formula & symmetry & system & functional & calculated bandgap energy [eV] \\
\hline
yttrium fluoride (YF$_{3}$) & P6$_{3}$/mmc & - & HSE06 & 9.85 \\
ZrTaSnSe$_{6}$ & Cm & - & HSEsol & 0.00 \\
Pb2HFBr2 & P-4m2 & - & r2SCANh & 3.17 \\
lead zirconate (PbZrO$_{3}$) & Amm2 & [100]–[010] shear strain: +1.5% & mBJ & 3.74 \\
monoclinic Cs4CuAuAs2 & C2/m, No. 12 & constrained to the Cs4CuAgAs2 lattice & HSE06 & 1.59 \\
SrAg$_{6}$As$_{2}$ & P4/mmm & external pressure of 3 GPa & r2SCAN & 0.00 \\
Ba2FePbS6 & P4/mmm & - & LDA & 0.00 \\
La2AsN & Fd-3m & - & HSEsol & 0.00 \\
Sc2Al3SiGe & P-1 & - & HSE03 & 0.00 \\
Cs$_{3}$K$_{2}$AuP$_{2}$ & R$\bar{3}$m & - & r2SCAN & 1.56 \\
TiGeSe & P4/nmm & uniaxial strain ∥ [100]: +1% & optB86b-vdW & 0.00 \\
ordered Hf$_{0.8}$Zr$_{0.2}$S$_{2}$ & P$\bar{3}$m1 & - & PBE0-1/3 & 2.79 \\